Computed values

| formula | case | functional | remark | Bader charge on the reacting O atom in the transition state [e] | Bader charge on the reacting H atom in the transition state [e] | Bader charge on the reacting W atom in the transition state [e] | Bader charge on the reacting Cl atom in the transition state [e] |
|---|---|---|---|---|---|---|---|
| non-crystalline SiO₂ with 4.1 surface OH groups per square nanometer | reaction O-H* + WCl5 → O-WCl4* + HCl at a full inhibitor layer of acetic acid (bound by AcOH + OH* → C2H3O2* + H2O; 3.4 per nm²), less one molecule per cell,, surface cell area 1.45 nm² | r2SCAN+rVV10 | an unconfirmed saddle; one patch of a glass that a learned potential made; the slab has a lower form | -1.42 | 0.48 | 2.38 | -0.47 |